Simulation summary

Crystal, Space group, Case, Theory, Remark, Result
MgSc3Au2, "P4/mmm, #123", -, TM, doubtful: it includes the strain energy of another functional's geometry, energy of formation -0.50 eV/atom
TaPd2Au, "I4/mmm, #139", -, HSE06, -, elastic Debye temperature 296.5 K
ZrSeS4, "P2/m, #10", -, RS-DDH, -, calculated band gap 1.25 eV
Fe3PdPtNi7, Pmmm, -, SevenNet-0 (machine-learned potential), -, bulk modulus 170 GPa
ReNi7, "Fm-3m, #225", -, LDA, -, net moment 0.09 μB/atom
CrTi2NbN4, "R3m, #160", fixed CrV2NbN4 cell, r2SCAN, -, mean distance to the nearest neighbour 2.094 Å; mean distance from the Ti site to its 6 nearest neighbours 2.106 Å
Cd3Y3AgCuZn, "P-6, #174", -, optB88-vdW, doubtful: it includes the strain energy of another functional's geometry, energy of formation -0.37 eV/atom
B2 CoSi, -, +0.8% strain applied along the [001] axis, SevenNet-l3i5 (machine-learned potential), -, volume 10.8 Å³/atom
Ni2Ru7, "Immm, #71", -, HSE06, -, calculated band gap 0.00 eV
SnTi3C2Se2, P3m1, -, PBEsol, -, density of states within about 0.2 eV of the Fermi level 0.392 states/eV per atom
C26H17I2NO4, "P-1, #2", -, r2SCAN+D3(BJ), doubtful: the cell isn't fully relaxed, volume 11.4 Å³/atom
In2CaGe, "Fm-3m, #225", -, r2SCAN, -, density 5.594 g/cm³; mean distance to the nearest neighbour 3.208 Å; lattice constant a 7.408 Å; mean distance from the In site to its 8 nearest neighbours 3.208 Å
LaFeCN, "P4/nmm, #129", at p = 5 GPa, OFR2, -, calculated band gap 0.00 eV
cubic double perovskite Pb2ScNbO6, -, -, PET-OMat-S (machine-learned potential), -, volume 13.9 Å³/atom
Ta3Mo5, "Imm2, #44", -, PET-OMAD-S (machine-learned potential), -, shear modulus (Hill average) 78.47 GPa; Young's modulus (Hill average) 211.3 GPa; Poisson's ratio (Hill average) 0.347; longitudinal speed of sound in a polycrystal 5.035 km/s; transverse speed of sound in a polycrystal 2.439 km/s; elastic Debye temperature 323.2 K
Ni3Zn3Ga2, "Pmmm, #47", -, HSEsol, -, volume 12.2 Å³/atom